molybdenum monoarsenide (space group P6_3/mmc), fixed MoP cell by PBEsol => average nearest-neighbor distance ⟨d_NN⟩ 2.438 Å, average nearest-neighbor distance at the 6-coordinate As site 2.441 Å
ordered AlP0.5Sb0.5 (space group R3m), uniaxial strain ∥ [0001]: -3%, transverse dimensions constant by PBE => average nearest-neighbor distance ⟨d_NN⟩ 2.441 Å, shortest Sb–neighbor distance in the first coordination shell 2.587 Å, maximum distance from Sb to its first-shell neighbors 2.629 Å
Cd1 Pb3 Se1 Te3 (space group Amm2), +1.2% [010]/[100] shear strain by PBEsol => average nearest-neighbor distance ⟨d_NN⟩ 2.914 Å, shortest Te–neighbor distance in the first coordination shell 2.881 Å, maximum distance from Te to its first-shell neighbors 3.393 Å
HfNbO4 (space group P-4m2), +1.5% uniaxial strain along [100], other dimensions held by PBEsol => average nearest-neighbor distance ⟨d_NN⟩ 2.052 Å, shortest Hf–neighbor distance in the first coordination shell 2.059 Å, maximum distance from Hf to its first-shell neighbors 2.069 Å